DFT results

Calculations on the B_Si defect in alpha-quartz silica (P3_221, trigonal) with HSE06 hybrid DFT yield a M_tot (q = +1) of 2 Bohr magnetons, a M_tot (q = 0) of 1 Bohr magnetons and a M_tot (q = -1) of 0 Bohr magnetons.